Computed values

formula	space group	case	theory	remark	result
wurtzite aluminium nitride	P63mc	B_{Al}–N_{i}, charge +2, spin 1/2, about Cs symmetry, nucleus: N with 2 N at 1.40 to 1.41 Å and 1 B at 1.45 Å, part of the defect and with the most spin	PBEsol on HSE06 geometries	-	¹⁴N Fermi contact hyperfine constant 21.1 MHz; dipolar hyperfine coupling T of ¹⁴N (A∥ = A_iso + 2T) 29.9 MHz; e²Qq/h (¹⁴N) 4.23 MHz; Voronoi spin population of the atom 0.479 electrons
hexagonal gallium mononitride	-	Al_{Ga}–Mg_{Ga}, charge 0, spin 1/2, about C1 symmetry, nucleus: N with 3 Ga at 1.90 to 1.91 Å and 1 Mg at 2.05 Å, with the most spin	HSE06	may not be the lowest state of this charge; not fully relaxed; the cell is far too small for this state	¹⁴N Fermi contact hyperfine constant 1.84 MHz; dipolar hyperfine coupling T of ¹⁴N (A∥ = A_iso + 2T) 3.06 MHz; e²Qq/h (¹⁴N) -1.38 MHz; η 0.05; Voronoi spin population of the atom 0.058 electrons; Ns↑ − Ns↓ in the atom's PAW sphere 0.001 electrons